Simulation summary

compound, space group, system, functional, electron affinity χ [eV]
orthorhombic copper germanium sulfide, Imm2, "(010) surface, film thickness 22.1 Å", r2SCAN, 4.8
orthorhombic BaSrSi, Pnma, "(100) surface, film thickness 8.4 Å", LDA, 0.6
β-NaFeO2-type cadmium germanium nitride, -, "(010) surface, film thickness 3.4 Å", HSEsol+SOC, 3.8
TiSn4S5Se5, Cm, "sheet, 1 layer", rVV10, 5.9
monoclinic CdZnSeTe, Cc, "(010) surface, film thickness 4.3 Å", r2SCAN, 3.3
rhombohedral hexalithium uranate, R3̄m, "(101̄1) surface, film thickness 5.2 Å", r2SCAN, 2.5
CrSeI, Pmmn, "sheet, 3 layers", HSE06, 5.1
orthorhombic ordered PbS₀.₄Se₀.₆, Immm, "(010) surface, film thickness 12.1 Å", HSE06, 3.1
monoclinic Li₂Ba₂ZrS₅, C2/m, "(010) surface, film thickness 8.0 Å", optB88-vdW, 3.0
copper indium sulfide, -, "(010)-oriented slab, ~8 Å thick, indexed on the ordered crystal's axes, outermost S replaced by Te", BLYP, 4.0
tetragonal BeCd₂SeTe₂, I4̄m2, "(100) surface, film thickness 6.4 Å", HSE06, 3.6
monoclinic bismuth oxyselenide, C2/c, "(001) surface, film thickness 11.5 Å", r²SCAN+D4, 4.1
MnPt₂Se₆, -, 2D slab, HSE06, 4.9
tetragonal rubidium calcium chloride, P4/mbm, "(100) surface, film thickness 11.0 Å", LDA, 2.7
Cs2Cu2SSe, Amm2, "(010) surface, 10.7 Å film", HSE06, 1.1
trigonal MgSc₂SnO₆, P3̄m1, "(101̄0) surface, film thickness 5.8 Å", HSEsol, 3.6